With rev-vdW-DF2, we obtain for an adlayer of C2H5 on Al/Cu-terminated η2-CuAl(001) (axes b < c < a) (1.23 nm² cell) (remark: not checked against measurements; the surface itself rearranges; a forced packing, past saturation) an E_form per adsorbate (mean, 8.9 nm⁻², reference states CH₄(g), H₂(g)) of 1.53 eV. Calculations on the reaction of the F⁻ anion with SiF₃–OSiH₃ (model compound for SiO₂) that cleaves the Si–O linkage in water (1 extra explicit H2O, 1 M etchant, associative mechanism) with ωB97M-V/SMD//B3LYP-D4 (remark: this method missed its lab check; with so few waters the barrier may be far off) yield a gas-phase electronic energy component of the Gibbs free energy of activation at 25 °C of 103.8 kJ mol⁻¹, an implicit-solvent correction to the activation free energy at 25 °C of -31.3 kJ mol⁻¹, a ZPE contribution to ΔG‡ at 25 °C of -6.2 kJ mol⁻¹, a thermal enthalpy contribution to ΔG‡ at 25 °C of -5.7 kJ mol⁻¹ and an entropy term (-TΔS) of the free energy barrier at 25 °C of 14.2 kJ mol⁻¹. Calculations on the amorphous phase of Ta₇₂Al₁₈N₁₀ (melt-and-quench structure, atoms held fixed) with PBEsol + Kubo-Greenwood (remark: the same calculation in r2SCAN missed its lab check on glasses; a learned potential made the glass) yield a zero-temperature resistivity of 160 μΩ cm. With r2SCAN on HSE06 geometries, we obtain for boron-site aluminum in h-boron nitride (at the measured lattice, charge -1, spin 1/2, about Cs symmetry, nucleus: N with 2 B at 1.41 Å and 1 Al at 1.78 Å, 3.63 Å from the atom with the most spin, mean of 2 alike) (remark: this charge is never the stable one; in a test radical the isotropic part was over 25% off the all-electron value) a ¹⁴N isotropic hyperfine coupling constant of 3.69 MHz and an axial part b of the ¹⁴N hyperfine interaction (A∥ = a_iso + 2b) of 0.53 MHz.